DFT results

| Compound | Symmetry | System | Functional | Remark | Result |
|---|---|---|---|---|---|
| MgV2O2F8 | #12 | under biaxial strain of -1% in the (001) plane | r²SCAN+D3(BJ) | - | energy relative to the unstrained cell 1.076 meV/atom; mean in-plane stress, positive in tension -0.879 GPa |
| Co10CuRu | #8 | - | PET-OMat-S (machine-learned potential) | without LO-TO splitting | top optical phonon 297 cm-1 |
| Y2Cr2C3 | #12 | under biaxial strain of +1% in the (001) plane | MS-B86bl | - | density of states within about 0.2 eV of the Fermi level 0.654 states/eV per atom; energy relative to the unstrained cell 2.184 meV/atom; mean in-plane stress, positive in tension 2.514 GPa |
| Al | P6/mmm | - | r²SCAN | doubtful | mean Fermi velocity 14.47 10⁵ m/s |
| Ti4NiRh | #123 | under biaxial strain of -1% in the (001) plane | GGA-PBEsol | - | calculated band gap 0.00 eV |
| WHfS2Se2 | P3m1 | - | rev-vdW-DF2 | - | energy of formation -0.97 eV/atom |
| Y3Co7Ru2 | #166 | - | r²SCAN+rVV10 | doubtful: it includes the strain energy of another functional's geometry | energy of formation -0.10 eV/atom |
| Mg2WMo | #99 | - | GGA-PBEsol | - | volume 18.0 Å³/atom |
| Ti5S4Se6 | #8 | Cm site ordering, fraction of unlike pairs = 50% | SevenNet-l3i5 (machine-learned potential) | doubtful: it includes the strain energy of another functional's geometry | energy relative to the C2/m order with 53% unlike pairs -1.366 meV/atom |
| C2H9N5O7 | #2 | - | r²SCAN+D3(BJ) | - | energy of formation -0.29 eV/atom |
| Ge2Sb2Te3S2 | #8 | - | MACE-MPA-0 (machine-learned potential) | - | lowest optical phonon at the zone centre (negative if imaginary) -134.2 cm⁻¹ |
| MgGa2Te4 | #40 | - | HSE12 | - | median energy of the optical transitions 5.169 eV |
| C28H12F4N4O2S2 | #2 | at 3 GPa | HSE06+D3(BJ) | - | calculated band gap 0.76 eV |
| Ga5N4P | #119 | (001) biaxial strain, ε_∥ = +1%, ε_⊥ = 0 | WC | - | density of states within about 0.2 eV of the Fermi level 0.046 states/eV per atom |
| orthorhombic beryllium silicon nitride | #33 | under biaxial strain of -1% in the (010) plane | DD-r²SCANH | - | calculated band gap 7.44 eV |
| Sc2NAs | R-3m | - | GGA-PBEsol | - | volume 15.0 Å³/atom |
| Na2MnTeO6 | #146 | ferromagnetic | GGA-PBEsol | doubtful | mean electron mass 1.04 m_e |
| TiMn2In | P4/mmm | - | MACE-MPA-0 (machine-learned potential) | - | shear modulus (Hill average) 51.59 GPa; Young's modulus (Hill average) 131.5 GPa; elastic constant C11 178.9 GPa; elastic constant C12 52.32 GPa; elastic constant C13 85.26 GPa; elastic constant C33 98.30 GPa |
| Nb2CrSi6 | #21 | - | MACE-MPA-0 (machine-learned potential) | - | shear modulus (Hill average) 143.5 GPa; Young's modulus (Hill average) 349.8 GPa; Poisson's ratio (Hill average) 0.219; longitudinal speed of sound in a polycrystal 8.584 km/s; transverse speed of sound in a polycrystal 5.149 km/s; elastic Debye temperature 706.1 K |
| PtSTe | #216 | - | GGA-PBEsol | - | shear modulus (Hill average) 22.17 GPa; Young's modulus (Hill average) 57.35 GPa; elastic constant C11 66.33 GPa; elastic constant C12 36.29 GPa; elastic constant C44 28.77 GPa |
| Rh3Zn2Sb | P-3m1 | -0.8% uniaxial strain along [11-20] | LDA | - | density of states within about 0.2 eV of the Fermi level 0.466 states/eV per atom; uniaxial stress, positive in tension -0.454 GPa |
| MnTeS2 | #166 | under biaxial strain of -2% in the (0001) plane | PBEsol+SOC | - | net moment 0.50 μB/atom |
| SrCo3V4O12 | Im-3 | - | GGA-PBEsol | - | net moment 0.40 μB/atom |
| Rb2Mn2Nb4O13 | #12 | - | PBE+U | - | energy of formation -2.79 eV/atom |